When a Ga atom (bonded to 4 O; 3.94 Å from the defect) at interstitial H (charge -1; as a hydroxyl; nearest metals Zn at 2.6 Å, In at 2.8 Å, Ga at 2.9 Å, Ga at 2.9 Å and In at 3.1 Å) in reduced-density amorphous InGaZnO$_{4}$ (ρ = 5.53 g cm⁻³) is calculated with HSE06 on r²SCAN geometries (remark: such values missed their lab check; a learned potential made the glass; it may ionize in a larger cell; metals trap two of the electrons, and in HSE06 such forms are almost never as stable as charge +1), the ⁷¹Ga quadrupolar coupling constant C_Q is -11.1 MHz.